## Si hopping along O-Si⁴⁺-O at a Si(111)/SiO2 interface, model A (around 12: Si-O-Si 133° and 130°)
HSE06 (VASP, on relaxed structures, hybrid on mesh: True) results
diffusion barrier: 0.0300 eV

## boron diffusion via the Si¹⁺-O-Si⁴⁺ pathway in Si(110)/SiO2 interface model A (across path 34, ∠Si-O-Si = 164°) at a strain of +0.7%
HSE06 (VASP, on relaxed structures, repeats: 2x1x1) results
diffusion barrier: 1.09 eV

## F hopping along O-Si⁴⁺-O in amorphous SiO2, model E (around 33: Si-O-Si 121° and 164°) with charge -1
HSE06 (VASP, on relaxed structures, arrangements: 3, test path: True) results
diffusion barrier: 2.37 eV

## Sb migration along Si²⁺-O-Si⁴⁺ at the Si(111)/SiO2 interface under -1.2% strain (model A, across site 5, Si-O-Si angle 130°)
HSE06 (VASP, on relaxed structures, arrangements: 3, fock grid: Normal, mesh: 3) results
diffusion barrier: 0.46 eV

## O hop along Si(0)–Si(I)–O at the SiO2/Si(111) interface (structure E, entry 21, Si–Si = 2.38 Å, Si–O–Si = 127°) strained by -1.5%
r²SCAN (VASP, on a learned potential's structure, mesh: 2) results
diffusion barrier: 5.25 eV

## Ge jump across Si(II)-O-Si(III) bridge no. 12 (bond angle 134°) in model D of the SiO2/Si(110) interface
HSE06 (CP2K, on relaxed structures, arrangements: 3, test path: True) results
diffusion barrier: 0.71 eV

## S migration along Si¹⁺–O–Si⁴⁺ at the Si(110)/SiO2 interface (model A, crossing 28, Si–O–Si angle 150°)
r²SCAN (CP2K, on a learned potential's structure) results
diffusion barrier: 1.76 eV

## P hop via Si³⁺-O-Si⁴⁺ at the Si(110)–SiO2 interface (model A, crossing site 19, ∠Si-O-Si = 143°, ε = +3.6%)
HSE06 (VASP, on relaxed structures, test path: True) results
diffusion barrier: 0.91 eV

## Si¹⁺–O–C hop of germanium, with carbon in place of Si²⁺, in model A of the interface between (110) silicon and SiO2 (crossing path 10, Si–O–Si bond angle of 139°) subjected to +4.2% strain
HSE06 (CP2K, on relaxed structures, auxiliary basis: admm-tz2p) results
diffusion barrier: 1.70 eV

## selenium diffusing along the 126° Si(IV)-O-Si(IV) linkage (no. 16) in model F of amorphous SiO2
HSE06 hybrid DFT results
diffusion barrier: 0.11 eV